DFT results

With r2SCAN, we obtain for monoclinic AsPNb2O8 (space group #7) a calculated band gap of 2.65 eV.

Calculations on monoclinic HfZr7C2N6 (space group #6) with r2SCAN yield a D_calc of 7.829 g cm⁻³, an average nearest-neighbour interatomic distance of 2.281 Å, a unit cell dimension a of 5.653 Å, a unit-cell parameter b of 3.262 Å, a unit-cell edge length c of 10.81 Å and a lattice parameter β (conventional cell) of 100.1 degrees.

Calculations on a neutral vacancy on the germanium sublattice (V_Ge) (next to 3 Ge and 1 Si) in rhombohedral Ge3Si11 (space group #160) (periodic cell with 42 atoms) with PBEsol (remark: doubtful) yield a net spin magnetization integrated over the cell of 0.210 μB and a largest local spin magnetic moment μ_spin of 0.019 μB.

With PBEsol+D4, we obtain for the (110) surface of ZnCdO2 (space group P4/mmm) (9.2 Å film) a surface energy γ of 0.75 J m⁻².

Calculations on a neutral vacancy on the aluminum sublattice (V_Al) in trigonal In2GaAlN4 (space group #156) (32-atom cell, chemical potentials of the pure elements) with PBE yield a formation enthalpy of 7.91 eV.

With LDA, we obtain for the tetragonal Fe2Si(001) surface (space group #139) (8.8 Å thick film) a WF of 4.56 eV.

Calculations on cubic Cd4Te3Se (space group #215) with PET-OMat-S+D3(BJ) (machine-learned potential) yield an average volume per atom of 33.2 Å³ per atom.

Calculations on neutral ruthenium on the titanium site (Ru_Ti) in tetragonal Ti2TaRu3 (space group #123) (periodic cell with 24 atoms) with PBE yield a density of states within about 0.4 eV of the Fermi energy of 0.670 states/eV per atom.

With PBE, we obtain for a tin atom occupying a palladium lattice site (Sn_Pd) in L12 ScPd3 (space group #221) (sublattice concentration 1/24) a density of states within about 0.4 eV of the Fermi energy of 0.298 states/eV per atom.

Calculations on the tetragonal HfO2(100) surface (7.2 Å thick film) with PBE yield an electron affinity (EA) of 2.14 eV. Measurements on HfO2 (phase not stated) find an electron affinity of 2.5 eV.

Calculations on a zinc atom occupying a copper lattice site (Zn_Cu) in trigonal Cu2AlGaO4 (space group #164) (sublattice concentration 1/8) with SevenNet-0 (machine-learned potential) yield a substitution energy E_sub of -0.21 eV.

With r2SCAN+rVV10, we obtain for tetragonal YInN2 (space group #141) a calculated band gap of 1.52 eV.